Simulation summary

When O-vacancy defect in an a-In-Ga-O film composition of In:Ga = 2:1 (atomic) (180-atom supercell, sample 4) is calculated with HSE06 (relaxed in HSE06) (remark: a learned potential made the glass; not checked against measurements; the RPA puts such levels lower in energy), the energy separation E_C − E_T for the +2/0 transition between the lowest-energy sites of the two charge states is -0.58 eV.
When a Fe_{Al} center in corundum (Al2O3) (overall spin moment 4 μB when the defect charge is -1, 3 μB when it is -2) is calculated with DFT-HSE06 (remark: such energies were too low in their lab check), the vertical defect-to-conduction-band transition energy, initial charge -2 is 1.75 eV and the photon energy of vertical emission on hole capture at charge -2, if radiative is 6.36 eV.
When (cyclopentadienyl)tris(dimethylamido)hafnium adsorbed on a full inhibitor layer of trimethoxy(propyl)silane (bound by Si(nPr)(OMe)3 + H* → SiC5H13O2* + CH4O; 2.8 per nm²) on amorphous SiO2 surface bearing 4.1 OH groups per nm² (surface cell area 1.45 nm², p = 10 Pa) is calculated with transition-state theory on r²SCAN+rVV10 (remark: not checked against measurements; one patch of a glass that a learned potential made; the slab has a lower form; with estimated vibrations), the log₁₀ of the equilibrium fractional surface coverage of the undissociated molecule at 250 °C, reactions excluded is -9.5.
When CCC(C)O/Mo(321) is calculated with rev-vdW-DF2 (remark: this method missed its lab check), the E_form (ref. CH4(g), H2O(g), H2(g)) is 3.62 eV.
When gaseous RuCpMe(CO)2 (name: dicarbonyl(cyclopentadienyl)(methyl)ruthenium) is calculated with B2GP-PLYP-D3(BJ)//ωB97X-D3(BJ) (remark: not checked against measurements; an electronic state is unsure), the ionisation energy (vertical) is 8.44 eV.
We ran harmonic transition-state theory on rev-vdW-DF2 on the reaction Al(acac)I2* → Al(acac)I* + I* on Al-terminated θ-CuAl2(001) (acac: acetylacetonate) (remark: this method missed its lab check on barriers; the surface itself rearranges) and found that its lg(k_rev/s⁻¹) at 300 °C, site-normalised, unit coverages is 10.1.
We ran DFT-HSE06 on an Ag_{C} center in cubic diamond (C) and found that its d_NN(Ag–C) at q = -1 is 1.87 Å, its displacement of Ag from the lattice site in charge state -1 is 0.08 Å, its d_NN(Ag–C) at q = -2 is 1.89 Å and its displacement of Ag from the lattice site in charge state -2 is 0.05 Å.
We ran ωB97M-V/C-PCM//B3LYP-D4 on hydrolytic Si–Si cleavage by solvent water at a SiF2-Si edge position of the H-passivated Si10 cage mimicking Si(100) (associative mechanism, in pure water, 3 extra water molecules treated explicitly) (remark: this method missed its lab check; the change with temperature is unreliable) and found that its per-bond log10 TST rate (rate in s⁻¹) in water alone at T = 80 °C is 1.1 and its per-bond log10 TST rate (rate in s⁻¹) in water alone at T = 160 °C is 1.7.
When Mg-doped tetragonal (P42/nmc) Hf0.5Zr0.5O2 with Mg on 3.12% of cation sites and compensating vacancies on 1.56% of O sites (ε_xx = ε_yy = -3% referred to the polar phase's (001) plane, this phase's own lowest-energy orientation, one SQS realization, Zr16Hf15MgO63) is calculated with r²SCAN+rVV10 (remark: this method missed its lab check), the average clamped static dielectric constant is 42.5, the out-of-plane static permittivity at constant strain, with the four-fold axis perpendicular to the film is 18.0, the lowest principal low-frequency permittivity at constant strain, electronic plus ionic is 18.0, the intermediate principal static κ at fixed strain is 48.4 and the greatest principal value of the static relative permittivity tensor at zero strain change is 61.2.
We ran DD-PBE0 on HSE06 geometries on a v_{In} center in InGaZnO4 (space group P2/m) (Ga and Zn ordered in rows, charge -2, spin 1/2, on the In site with 6 O at a mean 2.19 Å, about Cs symmetry, nucleus: Zn with 5 O at 1.96 to 2.21 Å, 2.02 Å from the atom with the most spin) and found that its C_Q(⁶⁷Zn) is -7.97 MHz and its local spin population from Voronoi analysis is 0.006 electrons.
We ran rev-vdW-DF2 on CF4(a) → CF3(a) + F(a) on the Ir(111) facet (remark: this method missed its lab check) and found that its transition-state energy relative to the adsorbed reactant is 2.06 eV and its transition-state energy referenced to the vapour-phase reactant is 1.90 eV.
We ran PBE0-D3(BJ) on gaseous Y(dmp)3 (dmp: 3-dimethylaminopropyl) and found that its shortest center-to-ligand Y-C distance is 2.434 Å, its upper end of the range of central Y to ligand C distances is 2.451 Å, its shortest center-to-ligand Y-N distance is 2.548 Å, its upper end of the range of central Y to ligand N distances is 2.708 Å, its partial charge on the central Y from IAO population analysis is 1.24 e and its Bader partial charge on the Y centre is 2.06 e.